Calculated properties

DD-PBE0 on HSE06 geometries run on AlN, interstitial H atom, charge 0, spin 1/2, about C3v symmetry, nucleus: Al with 4 N at 1.88 to 1.90 Å, 3.69 Å from the atom with the most spin, mean of 3 alike (remark: this charge is never the stable one) finished: quadrupole coupling eQVzz/h of ²⁷Al = 1.86 MHz, net spin on the atom (in its Voronoi cell) = 0.004 electrons
GGA-PBEsol run on Cu [Fm-3m], H migration by the interstitial mechanism, path: the lowest for long-range travel (remark: this method missed its lab check) finished: migration barrier at a hydrostatic volume change of -1.5% = 0.422 eV, migration barrier at a hydrostatic volume change of +1.5% = 0.381 eV, migration barrier at -2% biaxial strain in the (111) plane in the most favourable orientation = 0.410 eV, migration barrier at +2% biaxial strain in the (111) plane in the most favourable orientation = 0.316 eV, migration barrier at -1% strain under uniaxial stress along [100] in the most favourable orientation = 0.403 eV, migration barrier at +1% strain under uniaxial stress along [100] in the most favourable orientation = 0.398 eV
a collision-limit estimate on r2SCAN-D4//PBE0-D3(BJ) run on gas-phase reaction Zr(NMe2)3(OtBu) → Zr(NMe2)2(OtBu) + NMe2 (remark: not checked against measurements) finished: log10 of an upper bound on the high-pressure rate constant in s⁻¹ (200 °C) = -17.5, log10 of an upper bound on the high-pressure rate constant in s⁻¹ (300 °C) = -10.9, log10 of an upper bound on the high-pressure rate constant in s⁻¹ (400 °C) = -6.4
optB88-vdW//rev-vdW-DF2 run on H2O(a) + Cl(a) → HCl(a) + OH(a) on NiSi2(111) (Si-terminated) (remark: the same calculation in rev-vdW-DF2 missed its lab check; a lower minimum lies just before the saddle; the top lies below the separated reactants or products) finished: activation barrier from the separately adsorbed reactants = 0.14 eV
DFT-LDA run on ZrO2 in the antipolar Pbca structure with a cation-site Ce doping level of 6.25%, εxx = εyy = -2% referred to the polar phase's (001) plane, this phase's own lowest-energy orientation, one SQS realization, Zr30Ce2O64 (remark: not checked against measurements) finished: energy relative to the polar Pca21 film = -39.1 meV per formula unit
scalar-relativistic CCSD(T) run on isolated Li⁰–Mn⁰ atom pair, lowest electronic state found, head-on collision, vs. center-of-mass energy (remark: not checked against measurements) finished: distance of closest approach (at 3000 eV) = 0.1469 Å
binary-encounter-Bethe (BEB) theory on Hartree-Fock orbitals with an ωB97M-V threshold run on gaseous Mo(OH)4, name: tetrahydroxomolybdenum (remark: not checked against measurements; Hartree-Fock's electronic state may differ from DFT's) finished: peak total electron-impact ionization cross section = 11.1 Å², electron energy at the peak of the ionization cross section = 96 eV
PBEsol on rescaled r2SCAN geometries (VASP) run on InAs [F-43m, no. 216], Zr substituting for In at an intrinsic stacking fault (ISF) on (111), charge q = +1, vs. the same site in the bulk on the polar fault's lower-energy side (remark: not checked against measurements; uncertain by about 0.005 eV from the potential step across the fault) finished: site energy (0.4 Å from the fault's middle towards the cation face, in hexagonal stacking) = -0.106 eV, site energy (3.1 Å from the fault's middle towards the anion face, in hexagonal stacking) = -0.064 eV
PBEsol + Boltzmann transport with a constant mean free path run on LiCu2Sn [P63/mmc, no. 194], r2SCAN-relaxed structure (remark: the same calculation in r2SCAN missed its lab check) finished: apparent carrier density from the size of the mean Hall coefficient at 295 K = 2.53 ×10²² cm⁻³, Hall mobility at 295 K per nm of mean free path = 1.85 cm²/(V s)
HISS run on F-for-O substitution in amorphous In-Ga oxide with 1 In to every 2 Ga, O site, first coordination shell in the undefected structure: 3 Ga at 1.86, 1.87, 2.06 Å (remark: a learned potential made the glass; not checked against measurements; one site in one model) finished: reaction energy of filling the O vacancy (negative if favourable) (from ½F2, charge 0 when empty and +1 when filled, Fermi level at the conduction band minimum) = -4.53 eV, reaction energy of filling the O vacancy (negative if favourable) (from ½F2, charge +2 when empty and +1 when filled, Fermi level at the conduction band minimum) = -4.84 eV
harmonic transition-state theory on r2SCAN+rVV10//rev-vdW-DF2 run on Al(C2H5)I(ads) → AlI(ads) + C2H5(ads) on γ-TiAl(110) with Al termination (remark: the same calculation in rev-vdW-DF2 missed its lab check on barriers; the slab's lower magnetic state isn't used) finished: log10 of the forward rate constant in s⁻¹ (200 °C) = 8.2, log10 of the forward rate constant in s⁻¹ (300 °C) = 8.9, log10 of the forward rate constant in s⁻¹ (400 °C) = 9.4, log10 of the backward rate constant in s⁻¹ (300 °C, per site at unit coverages) = 11.9
ωB97M-V//ωB97X-D3(BJ) run on gaseous Mo(NtBu)(NH2), name: amido(tert-butylimido)molybdenum finished: Mo 5s share of the extra electron's orbital in the relaxed anion = 64 %, Mo 4d share of the extra electron's orbital in the relaxed anion = 30 %, root-mean-square radius of the extra electron's orbital in the relaxed anion = 2.3 Å
r2SCAN with HSE06 band edges + a hydrogenic model with r2SCAN's band mass run on CuAu-ordered GaAlAs2, Be substituting for Ga, alloy with an ordered atomic arrangement (remark: this method missed its lab check) finished: transition level above valence band (0/-1) = 0.04 eV, transition level below conduction band (0/-1) = 1.81 eV
r2SCAN+rVV10 run on amorphous HfO2 at zero adsorbate coverage, etch step *HfBr3 + HBr(g) → *HfBr3-Br + H (on 1 O) (HBr splitting its H-Br bond; once the site has reacted with 3 HBr), surface area of 1.19 nm² per cell (remark: not checked against measurements; one patch of a glass that a learned potential made) finished: adsorption energy before reaction (negative if bound) = -0.32 eV
DFT-LDA run on polar orthorhombic (Pca21) Hf0.5Zr0.5O2 with Bi on 18.8% of the cation sites and compensating vacancies on 4.69% of the O sites, stress-free, one quasi-random Hf13Zr13Bi6O61 cell, single domain, axis 1 the long one and 3 along the polarization as counted from fluorite (remark: not checked against measurements; the polar phase is strongly distorted) finished: elastic constant C44 = 66 GPa, elastic constant C55 = 66 GPa, elastic constant C66 = 73 GPa
r2SCAN on r2SCAN+rVV10 geometries run on clean β-Si3N4(0001) surface, surface Si atom (bonded to 3 N, and to O of the adsorbate; 0.2 Å below the adsorbate-free surface's top heavy atom) beside reacted acetic acid (split into C2H3O (on N and Si) and OH (on Si)), adsorbed at a surface density of 0.67 × 10¹⁴ per cm² (remark: the surface is metastable, as it has a lower form; other products may be lower) finished: Bader charge of Si (ground state) = 3.10 e, Bader charge of Si (with the core hole, counting its charge) = 3.10 e
rev-vdW-DF2 on r2SCAN+rVV10 geometries run on organosilica glass (SiCOH) with Si:CH3 = 3:2 (model composition Si27C18O45H54), reaction Si-O + CH3OH → Si-OCH3 + H-O of one molecule with one Si-O bond, attack at Si 4-fold coordinated by O, leaving O 2-fold coordinated by Si with a 126° bond angle, one 1.63 Å bond chosen for low TS and product energies (remark: the same calculation in r2SCAN+rVV10 missed its lab check on reaction energies; the glass is a bond-switching model) finished: reaction energy (from the free gas and the empty glass, negative if favourable) = -0.48 eV
TASK on r2SCAN geometries run on CdTe [F-43m], coherent twin boundary on (111), a rotation twin, under 2% compressive biaxial strain in the plane, repeated every 34 Å (remark: not checked against measurements; a shift away from the gap comes only from the repetition) finished: theoretical band gap narrowing = -0.003 eV, valence band edge relative to the perfect crystal's = 0.002 eV, conduction band edge relative to the perfect crystal's = 0.005 eV
PBE0-D3(BJ)//ωB97X-D3(BJ) run on gas-phase ion-pair formation e⁻ + Si(vinyl)Cl2 → Si(vinyl)Cl⁺ + Cl⁻ + e⁻ (remark: not checked against measurements) finished: thermochemical threshold energy at 0 K = 8.23 eV
r2SCAN + defect scattering theory run on Ag [Fm-3m], W on Ag's site (remark: it's magnetic in only some functionals) finished: residual resistivity in the dilute limit = 10.8 μΩ cm per at.%
rev-vdW-DF2 run on reaction MoF5(g) + 5/8 Si2Cl6(g) + 15/8 H2(g) → Mo(s) + 5/4 SiF4(g) + 15/4 HCl(g) (remark: this method missed its lab check, putting depositions too far uphill) finished: electronic reaction energy = -2.85 eV, reaction free energy with each gas at 1 bar (200 °C) = -3.63 eV, reaction free energy with each gas at 1 bar (300 °C) = -3.80 eV, reaction free energy with each gas at 1 bar (400 °C) = -3.96 eV
ωB97X-D3(BJ) run on gaseous GeH2(NMe3), name: dihydrido(trimethylamine)germanium finished: Hirshfeld charge on the Ge atom = -0.05 e, Hirshfeld charge on each lone H on the central Ge = -0.13 e, Hirshfeld charge on the trimethylamine ligand = 0.30 e
RPBE-D3//r2SCAN+rVV10 run on InEt3 adsorbed on bare amorphous InGaZnO4, coverage 0.86 per nm², reacted: split into InC4H10 (on O) and C2H5 (on In), 1 In-C bond opened (remark: not checked against measurements; one small patch, and a learned potential made the glass; other products may be lower) finished: reactive adsorption energy from the gas (negative if exothermic) = -2.49 eV
r²SCAN run on cubic SrTiO3, Ni substituting for Sr finished: Bader charge of the Ni atom (defect charge +2) = 1.48 e, Bader charge of the Ni atom (defect charge +1) = 1.38 e, Bader charge of the Ni atom (defect charge -1) = 0.76 e